Task: estimate the GGA-PBEsol result for a neutral C interstitial in Hf2Ta2C3 (space group P-1) (35-atom cell) (remark: doubtful: it relaxed to a cell whose proportions differ from the given one's by over 8%).
Answer: electronic density of states near the Fermi level (within about 0.4 eV) 0.271 states/eV per atom